Calculated properties

r²SCAN run on Bi impurity in strained Si(001) under Br (ε = +2.5%, Δμ_Br = −0.5 eV) finished: specific surface energy = 0.808 J/m^2, potential at the clearing threshold = -1.11 eV, surface stress (mean) = 0.0949 N/m, distance in μ from phase coexistence = 0.58 eV, seg. energy = -1.98 eV